First-principles data

clean amorphous InGaZnO4, C atom (bonded to 3 H and Al; C-Al 1.95 Å) of intact adsorbed AlMe3, adsorbed at an areal density of 0.86/nm² by r2SCAN ΔSCF on r2SCAN+rVV10 geometries (remark: its lab check passed, but had no case like this; one small patch, and a learned potential made the glass; at best metastable, as a reacted form is lower) => C 1s core ionization energy (relative to the vacuum level of the surface with no adsorbate, calibrated using one experimental peak) 288.94 eV